Calculated properties

3C-CSi [F-43m, No. 216], H interstitial defect adjacent to B substituting for C, 3C polytype, charge +1, spin 1/2, about C2v symmetry, nucleus: Si with 1 H at 1.72 Å, 3 C at 1.84 to 1.89 Å and 1 B at 2.03 Å, 2.03 Å from the atom with the most spin, mean of 2 alike by PBEsol on HSE06 geometries (remark: probably depends on the cell's size; the isotropic part lacks core polarization) => isotropic hyperfine interaction with the ²⁹Si nucleus 6.54 MHz, anisotropic ²⁹Si hyperfine constant b (A∥ = a + 2b) -0.49 MHz
Si, substitutional Te dopant adjacent to a substitutional In dopant, charge 0, spin 1/2, about C3v symmetry, nucleus: Si with 4 Si at 2.35 to 2.36 Å, 5.77 Å from the atom with the most spin, mean of 6 alike by PBEsol on HSE06 geometries (remark: the cell is far too small for this state; the isotropic part lacks core polarization) => isotropic hyperfine interaction with the ²⁹Si nucleus -22.2 MHz, anisotropic ²⁹Si hyperfine constant b (A∥ = a + 2b) -0.27 MHz